| Crystal | Space group | Functional | Bulk modulus [GPa] |
|---|---|---|---|
| monoclinic CuAu₅Tl₃As₄P₂ | P2₁/m | r2SCAN | 62 |
| trigonal EuCu₁₈In₉Ga₇HfO₃₆ | P3m1 | r2SCAN | 142 |
| KGaTe2 | I4/mcm | r2SCAN | 21 |
| tetragonal La₂ThV₂N₆ | I4/mmm | PBEsol | 196 |
| tetragonal AcInTe | P4/nmm | PBEsol | 47 |
| TiP-type HfAs | - | r2SCAN | 135 |
| cubic TbCu₄Cd | F4̄3m | r2SCAN | 115 |
| monoclinic (N₂)(N₂O₄) | P2₁/c | r2SCAN+rVV10 | 7 |
| tetragonal ThCu₄Al₈ | I4/mmm | r2SCAN | 115 |
| orthorhombic Al₅Mo₇N₁₄ | Cmcm | r2SCAN | 289 |
| orthorhombic Al₂S₃ | Pbcn | PBEsol | 104 |
| tetragonal ZnGe₂P₂ | I4₁/amd | r2SCAN | 79 |
| orthorhombic K₃Co₅O₁₀ | C222₁ | r2SCAN+U+rVV10 | 110 |
| rhombohedral Ba₃Bi₂O₈ | R3̄m | PBEsol | 66 |
| monoclinic CuGe₇V₈O₃₂ | Cm | r2SCAN+U | 232 |
| orthorhombic K₂PdAs₂ | Cmcm | r2SCAN+rVV10 | 25 |